Simulation summary

Within r2SCAN+rVV10, SrTl(110) on top of ZrMo₂O₈(001) (remark: this method failed a lab check: work of separation) is found to have a work of separation of 1.72 J/m^2.